Calculated properties

With HSE06, we obtain for TaRuBa2O6 in P4/mmm a net moment of 0.11 μB per atom.
Calculations on InAu in Fm-3m with PBEsol yield a density of states within about 0.2 eV of the Fermi level of 0.343 states/eV per atom and an energy relative to the P4/mmm structure of -13.21 meV/atom.
Calculations on Cu2InAlO4 in P-3m1 with LDA yield an energy of formation of -1.70 eV per atom.
With LDA, we obtain for MnLaSi2 in Cmcm (ε_biax = -2% in the (100) plane) a density of states within about 0.2 eV of the Fermi level of 0.577 states/eV per atom, a spin polarisation near the Fermi level of -22.89 % and a largest spin moment on one atom of 1.552 μB. In the lab, unstrained MnLaSi2 (TbFeSi2 type, Cmcm) shows an ordered moment of 2.07 μB (for Mn, neutron diffraction).
With PET-MAD-S 1.6 (machine-learned potential), we obtain for Ga2InLuO6 in R3 (ε_biax = -1.6% in the (0001) plane) a volume of 11.1 Å³ per atom.
With AM05, we obtain for VSi5C6 in P-4m2 (ε_[001] = +2.25%, uniaxial) a theoretical band gap of 0.00 eV.
Calculations on PtSnS4 in P2/m (under 4 GPa pressure) with PET-OMat-S+D3(BJ) (machine-learned potential) yield a volume of 18.4 Å³ per atom.
With PBEsol, we obtain for Sn2Co2RuMn in P-3m1 a density of states within about 0.2 eV of the Fermi level of 0.465 states/eV per atom, a spin polarisation near the Fermi level of 48.24 % and a largest spin moment on one atom of 3.341 μB.